Computed values

Task: estimate the r2SCAN meta-GGA result for Ca4Y2GeSe5 [C2/m, #12].
Answer: cell volume per atom 26 A^3/atom

Task: estimate the r2SCAN meta-GGA result for CdIn2Se2S2 (110) [F-43m, #216] (remark: may be polar).
Answer: E_surf 0.5 J m⁻²